Simulation summary

Compound, Space group, Case, Theory, Share of the lattice thermal conductivity that is tunnelling between modes at 300 K by the Boltzmann equation in a learned potential [%], Share of the heat-carrying phonons' scattering that is by four-phonon collisions at 300 K by the Boltzmann equation in a learned potential [%], Free path beyond which half of the heat is carried at 300 K by the Boltzmann equation in a learned potential [nm], Lattice thermal conductivity along a at 300 K by the Boltzmann equation in a learned potential [W/(m K)], Lattice thermal conductivity along b at 300 K by the Boltzmann equation in a learned potential [W/(m K)], Lattice thermal conductivity along c at 300 K by the Boltzmann equation in a learned potential [W/(m K)], lab value
hexagonal yttrium oxysulfide, No. 164, temperature: 300, "Boltzmann equation in PET-MAD, on a structure that the potential relaxed and DFT didn't", 0.92, 3.9, 42.4, 15.44, 15.44, 10.89, -
gadolinium pyrosilicate, No. 14, temperature: 300, "Boltzmann equation in PET-OMat, on a structure that the potential relaxed and DFT didn't", 7.34, 10.1, 26.4, 4.66, 3.32, 4.04, -
lanthanum sulfide, No. 71, temperature: 300, "Boltzmann equation in PET-MAD, on a structure that the potential relaxed and DFT didn't", 1.71, 7.3, 49.1, 7.13, 3.34, 5.90, "La2S3 (phase not stated): thermal conductivity = 2.3 W/(m K) (293 K); La2S3 (γ, Th3P4-defect structure, I-43d): thermal conductivity = 2.3 W/(m K)"
Ba2O16Te7, No. 1, temperature: 300, "Boltzmann equation in PET-MAD, on a structure that the potential relaxed and DFT didn't", 65.42, 14.2, 3.7, 0.59, 0.63, 0.52, -
magnesium zinc oxide MgZn2O3, No. 156, temperature: 300, "Boltzmann equation in PET-MAD, on a structure that the potential relaxed and DFT didn't", 0.81, 8.1, 71.4, 38.95, 38.95, 19.04, -
AsCdP, No. 92, temperature: 300, "Boltzmann equation in PET-MAD, on a structure that the potential relaxed and DFT didn't", 2.00, 10.3, 132.9, 4.69, 4.69, 3.92, -
magnesium oxide, No. 225, temperature: 300, "Boltzmann equation in PET-OMat, on a structure that the potential relaxed and DFT didn't", 1.00, 12.0, 34.3, 44.90, 44.90, 44.90, "thermal conductivity = 37.7 W/(m K) (298 K), thermal conductivity = 34.3 W/(m K) (298 K)"
copper iron rhodium oxide CuFeRh4O8, No. 216, temperature: 300, "Boltzmann equation in PET-OMat, on a structure that the potential relaxed and DFT didn't", 3.90, 11.2, 36.7, 9.40, 9.40, 9.40, -
Ga2GeS, No. 33, temperature: 300, "Boltzmann equation in PET-MAD, on a structure that the potential relaxed and DFT didn't", 2.74, 8.7, 103.8, 6.11, 7.74, 6.78, -
Bi4MgO13Si3, No. 173, temperature: 300, "Boltzmann equation in PET-MAD, on a structure that the potential relaxed and DFT didn't", 48.94, 13.0, 10.0, 1.08, 1.08, 1.28, -
Sc2NiCuSnSb, Pmm2, temperature: 300, "Boltzmann equation in PET-MAD, on a structure that the potential relaxed and DFT didn't", 1.05, 5.8, 43.6, 8.07, 7.59, 7.33, -
lithium beryllium phosphide LiBeP, No. 129, temperature: 300, "Boltzmann equation in PET-MAD, on a structure that the potential relaxed and DFT didn't", 4.00, 16.0, 12.8, 8.41, 8.41, 4.43, -
TiAuGa intermetallic, No. 216, temperature: 300, "Boltzmann equation in PET-MAD, on a structure that the potential relaxed and DFT didn't", 1.63, 7.9, 159.7, 15.38, 15.38, 15.38, -
SrMo2O4, Pnma, temperature: 300, "Boltzmann equation in PET-OMat, on a structure that the potential relaxed and DFT didn't", 4.19, 4.8, 38.8, 6.20, 18.88, 6.72, -
LaCuO2, R-3m, "temperature: 300, grain: 50", "Boltzmann equation in PET-MAD, on a structure that the potential relaxed and DFT didn't", 0.83, 18.7, 179.3, 14.17, 14.17, 16.30, -
Ga6N4O3, No. 8, temperature: 300, "Boltzmann equation in PET-MAD, on a structure that the potential relaxed and DFT didn't", 1.03, 24.0, 57.9, 29.41, 7.75, 20.21, -
BeMgSTe, No. 160, temperature: 300, "Boltzmann equation in PET-MAD, on a structure that the potential relaxed and DFT didn't", 0.25, 8.0, 107.0, 31.12, 31.12, 17.72, -
hafnium vanadium oxide HfVO3, No. 148, temperature: 300, "Boltzmann equation in PET-OMat, on a structure that the potential relaxed and DFT didn't", 2.00, 3.0, 92.0, 10.68, 10.68, 10.78, -
NaTaO2, P63/mmc, temperature: 300, "Boltzmann equation in PET-MAD, on a structure that the potential relaxed and DFT didn't", 0.00, 7.0, 66.8, 63.65, 63.65, 8.55, -
Ge3Mg2O8, No. 12, temperature: 300, "Boltzmann equation in PET-MAD, on a structure that the potential relaxed and DFT didn't", 3.00, 2.0, 67.8, 12.05, 19.69, 23.82, -
GeN2Si2, No. 36, temperature: 300, "Boltzmann equation in PET-MAD, on a structure that the potential relaxed and DFT didn't", 1.00, 5.0, 127.3, 23.60, 37.67, 47.22, -
barium cobalt oxide BaCoO2, No. 152, temperature: 300, "Boltzmann equation in PET-OMat, on a structure that the potential relaxed and DFT didn't", 15.00, 13.0, 28.4, 1.76, 1.76, 2.22, -
AlCdSbTe, No. 160, temperature: 300, "Boltzmann equation in PET-MAD, on a structure that the potential relaxed and DFT didn't", 0.63, 21.2, 64.7, 9.03, 9.03, 6.55, -
AsCsF2O, No. 19, temperature: 300, "Boltzmann equation in PET-MAD, on a structure that the potential relaxed and DFT didn't", 27.92, 13.4, 3.0, 0.47, 1.12, 0.94, -